* Os2CaSi2(001) surface (I4/mmm, no. 139): r2SCAN WF 2.37 eV
* TbNaS2 (Fd-3m, no. 227): HSE06 (remark: 4f levels left out) computed minimum vertical gap between the valence and conduction bands 3.00 eV
* Mg16Ca7GeF48 (P1, no. 1): r2SCAN0 computed band gap Eg 7.54 eV
* BeMgS2 (I-42d, no. 122), S vacancy: the study of a defect in DD-RSH-CAM (with r2SCAN's lattice and size correction) DD-RSH-CAM acceptor transition level of the defect relative to the valence band maximum 4.93 eV, deepest defect level from the nearest band edge (DD-RSH-CAM) 2.24 eV, EC − ED of the anion vacancy (DD-RSH-CAM) 1.97 eV